Computed values

WNb2Mo3Co7 [R3m] by PBEsol → formation energy per atom -0.11 eV per atom